The scandium-tantalum pair (Sc_{Hf}–Ta_{Hf}) in monoclinic HfO₂ (space group P2₁/c) (charge -1, spin 1/2, about C1 symmetry, nucleus: Hf with 7 O at 2.01 to 2.27 Å, 4.01 Å from the atom with the most spin) was studied in r2SCAN on HSE06 geometries, where its Voronoi spin population of the atom equals 0.004 electrons.

Within r2SCAN ΔSCF on r2SCAN+rVV10 geometries, an N atom (bonded to 2 C and Ti; N-C 1.45 Å, N-Ti 1.94 Å) of intact adsorbed Ti(NMe2)4 on pristine Cu(111) (coverage = 0.67/nm2) (remark: not checked against measurements; the hole is probably overscreened in this small cell; a charge-transfer final state, so the main line may lie higher) is found to have a N 1s BE shift vs. N bonded to 2 C and Ti in Ti(NMe2)4(g) (adsorbate-free surface WF added) of 0.18 eV and a final-state (screening) part of the N 1s shift (relative to N bonded to 2 C and Ti in gaseous Ti(NMe2)4, after adding the adsorbate-free surface's work function) of -1.71 eV.